Relaxed structures from a DFT study of interstitial Mo at the 90° Shockley partial in Si (Fd-3m)

They can include metastable forms and reference structures, such as a clean host or a free molecule. Learned potentials proposed many of the starting structures, and made any amorphous part.

The defect in the dipole's cell (MoSi576, charge +1, net moment 1 μB), relaxed in r2SCAN:
577
Lattice="18.8433 -18.9121 -0.0004 21.0148 18.9121 -0.0003 0 0 15.3992" pbc="T T T"
Si 16.474 -12.975 0.032
Si 23.086 -12.994 0.045
Si 18.686 -12.194 0.032
Si 25.259 -12.161 0.043
Si 11.937 -9.831 0.021
Si 25.228 -9.827 -0.002
Si 7.472 -6.645 0.042
Si 9.703 -5.778 0.041
Si 30.757 3.411 0.028
Si 30.736 5.823 0.025
Si 32.966 6.686 0.031
Si 28.496 9.871 0.02
Si 15.174 12.163 0.015
Si 21.753 12.21 0.029
Si 17.347 12.994 0.023
Si 23.967 12.998 0.04
Si 21.009 -16.152 0.089
Si 16.582 -15.334 0.064
Si 9.69 -3.365 0.065
Si 31.815 -2.917 0.065
Si 5.062 -2.747 0.099
Si 37.995 -0.39 0.127
Si 35.768 0.424 0.141
Si 35.393 2.777 0.06
Si 8.648 2.897 0.13
Si 4.342 3.566 0.097
Si 17.256 15.344 0.061
Si 23.867 15.358 0.078
Si 19.429 16.159 0.07
Si 4.731 -0.392 0.25
Si 2.472 0.402 0.171
Si 31.46 -0.626 0.388
Si 9.085 0.619 0.533
Si 29.271 -0.604 1.378
Si 11.353 0.629 1.431
Si 15.737 -0.394 1.701
Si 26.435 -3.56 1.844
Si 13.144 -3.466 1.827
Si 19.895 -3.54 1.846
Si 28.658 -2.843 1.844
Si 15.444 -2.738 1.828
Si 22.135 -2.747 1.848
Si 22.468 -0.398 1.823
Si 17.997 0.397 1.769
Si 24.776 0.387 1.791
Si 18.288 2.745 1.828
Si 11.776 2.909 1.791
Si 20.527 3.549 1.843
Si 27.334 3.485 1.829
Si 13.991 3.595 1.812
Si 15.306 -9.818 1.922
Si 21.951 -9.844 1.924
Si 28.522 -9.797 1.877
Si 10.823 -9.005 1.947
Si 17.536 -9.046 1.917
Si 24.149 -9.037 1.918
Si 30.732 -6.771 1.879
Si 17.561 -6.684 1.881
Si 24.168 -6.691 1.886
Si 32.922 -5.992 1.946
Si 19.793 -5.901 1.879
Si 26.377 -5.908 1.869
Si 13.086 -5.844 1.878
Si 25.031 2.74 1.871
Si 14.055 5.933 1.85
Si 20.636 5.908 1.874
Si 27.364 5.87 1.885
Si 16.26 6.704 1.871
Si 22.871 6.695 1.884
Si 29.618 6.662 1.94
Si 9.688 6.798 1.869
Si 16.282 9.049 1.905
Si 22.902 9.06 1.916
Si 29.617 9.059 1.943
Si 11.901 9.82 1.878
Si 25.133 9.845 1.926
Si 18.478 9.851 1.914
Si 18.441 12.205 1.948
Si 17.702 -16.138 2.003
Si 19.899 -15.347 2.007
Si 13.124 -12.977 1.957
Si 19.792 -12.992 1.966
Si 15.345 -12.186 1.951
Si 21.99 -12.198 1.964
Si 10.827 -6.605 1.953
Si 6.316 -5.882 1.974
Si 32.874 -3.665 1.986
Si 6.24 -3.511 2.012
Si 35.004 -2.769 1.989
Si 8.461 -2.646 2.026
Si 32.023 2.727 1.967
Si 5.439 2.768 2.033
Si 34.234 3.567 1.973
Si 7.568 3.659 2.043
Si 7.51 5.991 1.974
Si 25.106 12.218 1.959
Si 20.638 13.002 1.958
Si 20.534 15.358 1.996
Si 22.73 16.152 2.01
Si 1.409 -0.4 2.094
Si 34.761 -0.405 2.079
Si 39.017 0.412 2.076
Si 5.799 0.421 2.201
Si 32.56 0.401 2.157
Si 8.08 -0.31 2.39
Si 12.37 -0.302 3.425
Si 29.261 0.549 3.441
Si 14.664 0.407 3.602
Si 12.021 -2.642 3.744
Si 19.066 -0.4 3.698
Si 21.317 0.408 3.711
Si 14.999 2.749 3.728
Si 28.622 2.805 3.713
Si 10.775 3.757 3.741
Si 18.63 -9.852 3.849
Si 25.228 -9.825 3.848
Si 20.842 -9.073 3.846
Si 14.192 -9.016 3.844
Si 27.424 -9.047 3.804
Si 20.854 -6.725 3.813
Si 27.426 -6.725 3.795
Si 14.206 -6.644 3.808
Si 23.063 -5.952 3.813
Si 29.637 -6.024 3.798
Si 16.457 -5.891 3.801
Si 29.619 -3.708 3.801
Si 23.112 -3.618 3.787
Si 16.547 -3.532 3.76
Si 25.322 -2.903 3.793
Si 18.805 -2.75 3.765
Si 25.481 -0.584 3.82
Si 21.612 2.756 3.764
Si 17.222 3.54 3.755
Si 23.879 3.541 3.77
Si 17.327 5.896 3.791
Si 23.981 5.906 3.804
Si 10.782 6.061 3.781
Si 13 6.738 3.779
Si 19.542 6.698 3.802
Si 26.236 6.671 3.808
Si 13.002 9.057 3.797
Si 19.573 9.056 3.834
Si 26.262 9.056 3.846
Si 15.197 9.835 3.834
Si 21.788 9.848 3.844
Si 21.01 -16.152 3.942
Si 16.565 -15.344 3.922
Si 16.46 -12.986 3.886
Si 23.086 -12.993 3.896
Si 18.673 -12.208 3.886
Si 25.259 -12.16 3.893
Si 11.959 -9.793 3.872
Si 7.474 -6.648 3.893
Si 9.704 -5.78 3.892
Si 9.692 -3.366 3.915
Si 31.75 -2.848 3.869
Si 5.063 -2.747 3.95
Si 35.368 2.772 3.924
Si 4.343 3.567 3.948
Si 30.863 3.558 3.874
Si 30.795 5.923 3.874
Si 33.011 6.741 3.881
Si 28.497 9.866 3.872
Si 15.164 12.169 3.872
Si 21.754 12.209 3.878
Si 17.339 12.998 3.876
Si 23.968 12.997 3.889
Si 17.243 15.351 3.915
Si 23.868 15.357 3.929
Si 19.418 16.161 3.929
Si 31.411 -0.495 3.989
Si 37.951 -0.392 4.014
Si 2.478 0.403 4.028
Si 35.696 0.414 4.042
Si 8.648 2.896 3.979
Si 4.735 -0.392 4.102
Si 9.088 0.618 4.382
Si 27.633 -0.548 4.638
Si 11.357 0.629 5.28
Si 15.736 -0.394 5.553
Si 17.996 0.396 5.622
Si 11.778 2.909 5.64
Si 27.32 3.437 5.649
Si 28.52 -9.803 5.725
Si 30.728 -6.797 5.718
Si 17.547 -6.695 5.734
Si 24.159 -6.709 5.744
Si 26.373 -5.951 5.732
Si 19.777 -5.914 5.733
Si 13.084 -5.847 5.73
Si 19.865 -3.556 5.704
Si 26.447 -3.616 5.717
Si 13.143 -3.468 5.678
Si 22.091 -2.76 5.708
Si 28.658 -2.84 5.739
Si 15.443 -2.739 5.68
Si 22.276 -0.402 5.675
Si 24.486 0.399 5.687
Si 18.286 2.743 5.677
Si 24.98 2.724 5.677
Si 20.523 3.548 5.691
Si 13.993 3.595 5.661
Si 27.356 5.838 5.715
Si 14.056 5.933 5.699
Si 20.635 5.907 5.723
Si 16.261 6.703 5.72
Si 22.869 6.696 5.731
Si 9.688 6.794 5.717
Si 11.904 9.801 5.719
Si 13.101 -12.993 5.816
Si 19.788 -12.996 5.817
Si 15.329 -12.202 5.809
Si 21.986 -12.205 5.816
Si 21.945 -9.852 5.776
Si 15.295 -9.831 5.776
Si 17.526 -9.057 5.77
Si 24.143 -9.051 5.773
Si 10.818 -9.011 5.801
Si 10.825 -6.609 5.806
Si 32.892 -5.955 5.782
Si 6.316 -5.883 5.824
Si 32.819 -3.61 5.814
Si 34.967 -2.772 5.841
Si 31.966 2.722 5.842
Si 34.202 3.545 5.844
Si 7.51 5.988 5.823
Si 29.607 6.648 5.793
Si 16.281 9.048 5.753
Si 29.611 9.049 5.8
Si 22.902 9.06 5.764
Si 25.133 9.845 5.773
Si 18.477 9.852 5.762
Si 18.439 12.207 5.797
Si 25.107 12.217 5.808
Si 20.637 13 5.807
Si 20.531 15.356 5.847
Si 17.698 -16.141 5.855
Si 19.895 -15.351 5.858
Si 6.242 -3.512 5.862
Si 8.463 -2.646 5.876
Mo 29.568 -0.53 5.864
Si 1.408 -0.402 5.945
Si 34.552 -0.435 5.939
Si 39.014 0.411 5.932
Si 5.44 2.767 5.883
Si 7.569 3.657 5.892
Si 22.728 16.15 5.86
Si 5.804 0.42 6.051
Si 32.236 0.355 6.071
Si 8.084 -0.31 6.241
Si 12.372 -0.302 7.276
Si 27.797 0.347 7.368
Si 14.664 0.407 7.455
Si 29.624 -3.831 7.634
Si 23.167 -3.555 7.631
Si 16.533 -3.542 7.616
Si 18.789 -2.757 7.626
Si 25.383 -2.77 7.612
Si 12.021 -2.642 7.595
Si 19.03 -0.403 7.576
Si 25.578 -0.414 7.565
Si 21.264 0.41 7.608
Si 14.999 2.75 7.58
Si 28.375 2.658 7.618
Si 21.606 2.756 7.615
Si 17.222 3.538 7.606
Si 23.879 3.539 7.612
Si 10.777 3.757 7.591
Si 17.327 5.895 7.64
Si 23.978 5.904 7.65
Si 10.783 6.062 7.631
Si 13.002 6.738 7.63
Si 26.236 6.664 7.648
Si 13.002 9.057 7.648
Si 16.458 -12.989 7.738
Si 23.083 -13.001 7.747
Si 18.673 -12.206 7.736
Si 25.255 -12.173 7.744
Si 11.928 -9.841 7.724
Si 18.635 -9.847 7.7
Si 25.221 -9.843 7.701
Si 20.849 -9.06 7.696
Si 27.418 -9.078 7.659
Si 14.167 -9.045 7.696
Si 27.417 -6.765 7.655
Si 14.19 -6.665 7.66
Si 20.869 -6.704 7.662
Si 7.473 -6.649 7.744
Si 29.641 -6.12 7.655
Si 16.443 -5.904 7.655
Si 23.082 -5.908 7.66
Si 9.703 -5.781 7.743
Si 30.713 3.391 7.744
Si 30.713 5.809 7.73
Si 19.542 6.697 7.651
Si 32.948 6.671 7.736
Si 19.573 9.056 7.682
Si 26.261 9.05 7.689
Si 15.193 9.847 7.674
Si 21.788 9.847 7.693
Si 28.495 9.866 7.724
Si 15.153 12.187 7.705
Si 21.754 12.208 7.726
Si 17.333 13.002 7.722
Si 23.968 12.996 7.736
Si 21.008 -16.156 7.791
Si 16.558 -15.349 7.772
Si 9.692 -3.366 7.766
Si 31.737 -2.91 7.775
Si 5.064 -2.748 7.798
Si 37.899 -0.399 7.833
Si 35.359 2.765 7.776
Si 8.651 2.896 7.83
Si 4.341 3.561 7.798
Si 17.228 15.355 7.766
Si 23.869 15.356 7.776
Si 19.407 16.16 7.771
Si 2.48 0.4 7.874
Si 35.614 0.398 7.866
Si 4.737 -0.394 7.951
Si 31.224 -0.631 8.091
Si 9.093 0.619 8.232
Si 28.934 -0.656 9.111
Si 11.36 0.63 9.132
Si 15.724 -0.394 9.414
Si 26.408 -3.61 9.536
Si 13.139 -3.471 9.53
Si 28.628 -2.942 9.517
Si 15.437 -2.74 9.535
Si 22.351 -0.393 9.519
Si 17.979 0.398 9.494
Si 24.589 0.414 9.507
Si 18.285 2.744 9.531
Si 24.957 2.753 9.55
Si 11.779 2.911 9.492
Si 27.254 3.501 9.543
Si 13.995 3.596 9.514
Si 20.524 3.55 9.545
Si 21.943 -9.853 9.625
Si 15.292 -9.837 9.625
Si 28.523 -9.811 9.581
Si 17.524 -9.057 9.619
Si 24.139 -9.052 9.62
Si 30.742 -6.818 9.587
Si 17.551 -6.695 9.583
Si 24.152 -6.71 9.587
Si 32.909 -5.982 9.645
Si 13.08 -5.851 9.581
Si 19.783 -5.907 9.583
Si 26.357 -5.946 9.567
Si 19.881 -3.549 9.552
Si 22.114 -2.746 9.553
Si 14.056 5.934 9.552
Si 20.634 5.908 9.574
Si 27.335 5.876 9.585
Si 29.594 6.638 9.649
Si 16.261 6.705 9.566
Si 22.869 6.695 9.581
Si 9.69 6.788 9.571
Si 29.609 9.042 9.649
Si 16.28 9.051 9.594
Si 22.901 9.059 9.613
Si 11.909 9.785 9.583
Si 25.133 9.842 9.62
Si 18.478 9.851 9.61
Si 18.437 12.206 9.642
Si 17.696 -16.143 9.701
Si 19.894 -15.352 9.706
Si 13.09 -13.012 9.663
Si 19.787 -12.997 9.666
Si 15.319 -12.208 9.656
Si 21.985 -12.206 9.665
Si 10.813 -9.018 9.651
Si 10.823 -6.614 9.656
Si 6.316 -5.883 9.673
Si 32.844 -3.647 9.694
Si 6.242 -3.512 9.71
Si 34.974 -2.762 9.699
Si 8.463 -2.647 9.725
Si 31.948 2.673 9.688
Si 5.441 2.765 9.732
Si 34.177 3.527 9.688
Si 7.57 3.656 9.742
Si 7.51 5.985 9.675
Si 25.107 12.215 9.655
Si 20.636 12.999 9.653
Si 20.529 15.356 9.689
Si 22.726 16.149 9.704
Si 1.393 -0.405 9.778
Si 34.562 -0.42 9.82
Si 38.99 0.405 9.753
Si 5.808 0.42 9.898
Si 32.257 0.32 9.971
Si 8.086 -0.311 10.089
Si 12.368 -0.302 11.132
Si 28.032 0.315 11.167
Si 14.66 0.408 11.315
Si 12.018 -2.643 11.446
Si 19.063 -0.401 11.424
Si 25.74 -0.409 11.351
Si 28.4 2.658 11.439
Si 15.001 2.751 11.433
Si 10.776 3.755 11.443
Si 18.638 -9.842 11.548
Si 25.226 -9.832 11.549
Si 20.853 -9.053 11.545
Si 27.422 -9.058 11.505
Si 14.17 -9.043 11.545
Si 14.194 -6.663 11.509
Si 20.879 -6.695 11.51
Si 27.421 -6.739 11.494
Si 29.639 -6.061 11.488
Si 16.448 -5.901 11.503
Si 23.093 -5.895 11.507
Si 29.644 -3.755 11.465
Si 16.542 -3.539 11.464
Si 23.192 -3.539 11.475
Si 18.802 -2.752 11.473
Si 25.415 -2.752 11.456
Si 21.313 0.41 11.451
Si 21.605 2.76 11.473
Si 17.225 3.541 11.46
Si 23.866 3.553 11.481
Si 17.327 5.898 11.49
Si 23.972 5.914 11.509
Si 10.783 6.058 11.485
Si 13.003 6.732 11.486
Si 19.544 6.696 11.504
Si 26.223 6.687 11.514
Si 13.006 9.05 11.509
Si 19.573 9.054 11.532
Si 26.255 9.065 11.547
Si 15.201 9.83 11.527
Si 21.789 9.844 11.544
Si 21.012 -16.153 11.636
Si 16.559 -15.345 11.617
Si 16.46 -12.986 11.584
Si 23.086 -12.996 11.595
Si 18.675 -12.202 11.584
Si 25.259 -12.164 11.593
Si 11.931 -9.841 11.573
Si 7.472 -6.649 11.593
Si 9.702 -5.782 11.592
Si 9.69 -3.367 11.616
Si 31.774 -2.892 11.637
Si 5.063 -2.748 11.645
Si 35.362 2.764 11.619
Si 30.73 3.39 11.591
Si 4.344 3.565 11.645
Si 30.722 5.806 11.58
Si 32.953 6.673 11.584
Si 28.493 9.865 11.573
Si 15.171 12.162 11.559
Si 21.754 12.205 11.574
Si 17.342 12.998 11.573
Si 23.968 12.994 11.584
Si 17.244 15.351 11.612
Si 23.868 15.354 11.622
Si 19.418 16.159 11.62
Si 37.933 -0.396 11.684
Si 2.479 0.401 11.707
Si 35.67 0.404 11.713
Si 8.649 2.896 11.68
Si 4.735 -0.394 11.791
Si 31.313 -0.614 11.999
Si 9.086 0.618 12.084
Si 29.076 -0.619 13.003
Si 11.351 0.629 12.983
Si 15.742 -0.394 13.264
Si 18.006 0.397 13.343
Si 24.7 0.402 13.318
Si 11.777 2.909 13.342
Si 28.521 -9.799 13.429
Si 30.734 -6.783 13.426
Si 17.559 -6.688 13.432
Si 24.164 -6.697 13.434
Si 19.792 -5.9 13.431
Si 26.37 -5.929 13.415
Si 13.083 -5.848 13.429
Si 26.435 -3.591 13.384
Si 13.143 -3.469 13.378
Si 19.897 -3.541 13.399
Si 28.649 -2.897 13.368
Si 15.443 -2.739 13.382
Si 22.134 -2.738 13.397
Si 22.428 -0.391 13.352
Si 18.291 2.746 13.385
Si 24.986 2.749 13.392
Si 20.531 3.547 13.406
Si 27.282 3.492 13.374
Si 13.992 3.595 13.365
Si 14.056 5.933 13.406
Si 20.636 5.906 13.43
Si 27.346 5.872 13.427
Si 16.262 6.703 13.419
Si 22.871 6.694 13.443
Si 9.688 6.796 13.42
Si 11.903 9.811 13.428
Si 17.707 -16.138 13.544
Si 13.103 -13.002 13.511
Si 19.794 -12.991 13.513
Si 15.329 -12.199 13.504
Si 21.99 -12.199 13.512
Si 15.299 -9.83 13.473
Si 21.95 -9.845 13.473
Si 17.531 -9.05 13.468
Si 10.816 -9.014 13.498
Si 24.146 -9.041 13.468
Si 10.825 -6.611 13.504
Si 32.922 -5.997 13.489
Si 6.314 -5.881 13.522
Si 32.876 -3.671 13.531
Si 34.998 -2.763 13.546
Si 31.979 2.673 13.537
Si 34.197 3.54 13.534
Si 7.51 5.989 13.524
Si 29.602 6.643 13.493
Si 16.284 9.046 13.45
Si 29.612 9.046 13.497
Si 22.901 9.059 13.47
Si 18.48 9.85 13.461
Si 25.13 9.849 13.478
Si 18.444 12.204 13.492
Si 25.104 12.22 13.509
Si 20.641 12.999 13.503
Si 20.537 15.355 13.539
Si 19.902 -15.347 13.552
Si 6.239 -3.51 13.56
Si 8.459 -2.645 13.575
Si 1.419 -0.402 13.623
Si 39.034 0.414 13.594
Si 5.438 2.767 13.582
Si 7.568 3.658 13.592
Si 22.733 16.149 13.553
Si 34.654 -0.411 13.672
Si 5.796 0.42 13.748
Si 32.389 0.331 13.811
Si 8.077 -0.31 13.939
Si 12.366 -0.302 14.976
Si 28.099 0.34 15.016
Si 25.81 -0.408 15.211
Si 14.658 0.407 15.155
Si 27.424 -6.726 15.345
Si 29.64 -6.037 15.343
Si 29.654 -3.726 15.327
Si 16.548 -3.535 15.311
Si 23.203 -3.533 15.323
Si 18.81 -2.75 15.318
Si 25.428 -2.744 15.302
Si 12.019 -2.642 15.294
Si 19.101 -0.401 15.27
Si 21.374 0.399 15.295
Si 14.998 2.748 15.281
Si 28.431 2.68 15.28
Si 21.631 2.752 15.328
Si 17.22 3.542 15.308
Si 23.904 3.528 15.341
Si 10.774 3.758 15.291
Si 17.326 5.898 15.342
Si 10.782 6.063 15.332
Si 12.999 6.744 15.333
Si 18.646 -9.835 15.396
Si 14.176 -9.036 15.393
Si 20.86 -9.047 15.393
Si 27.424 -9.048 15.356
Si 14.198 -6.657 15.357
Si 20.886 -6.689 15.359
Si 16.453 -5.897 15.351
Si 23.102 -5.889 15.355
Si 23.987 5.898 15.364
Si 19.541 6.699 15.354
Si 26.239 6.675 15.364
Si 13.001 9.066 15.354
Si 19.573 9.057 15.384
Si 26.261 9.059 15.397
Si 15.201 9.831 15.38
Si 21.788 9.849 15.396
